Compound & Space group & Theory & Remark & E$_{mix}$ (ref. Ti$_2$VAu and Ti$_2$VPd, both Ama2) [meV/atom] \\
\hline
Ti$_4$V$_2$PdAu & Pm, #6 & r2SCAN+SOC & doubtful: it includes the strain energy of another functional's geometry & -0.505 \\